DFT results

Task: estimate the PBEsol ΔSCF on r²SCAN+rVV10 geometries result for a surface Al atom (bonded to 4 O, and to O of the adsorbate; 1.1 Å below the adsorbate-free surface's top heavy atom) beside intact adsorbed acetic acid on pristine am-Al2O3 surface (adsorbate coverage of 0.90 per nm²) (remark: one small patch, and a learned potential made the glass; its calibration, in a metal, may not carry over; at best metastable, as a reacted form is lower).
Answer: Al 2p3/2 core-level binding energy (CLBE, from the surface's pre-adsorption vacuum level, aligned to one measured peak) 80.14 eV